DFT results

crystal	system	method	shortest bond length Si-Co [Å]	longest bond length Si-Co [Å]	bond length Si-N (to the adsorbate) [Å]
(111)-oriented CoSi2 with a bare surface ending in the atomic planes Si, Co, Si	surface Si atom (bonded to 3 Co, and to N of the adsorbate; 0.1 Å above the adsorbate-free surface's top heavy atom; one of 2 alike) beside intact adsorbed HfCp(NMe2)3, areal coverage of 0.91 per square nanometer	r2SCAN+rVV10	2.25	2.32	1.89